crystal	system	method	remark	spin-up RA product [fΩ m²]	spin-down specific resistance [fΩ m²]
Co substituting for Al at the Σ5 (310)[001] symmetric tilt grain boundary in CsCl-type RuAl	1.18 solute atoms per nm²	PBEsol + Landauer transport	the same calculation in r2SCAN missed its lab check on pure metals' clean boundaries; the functionals differ widely on the added resistance; what a magnetic solute adds depends strongly on the functional; may not be converged	4.56	4.41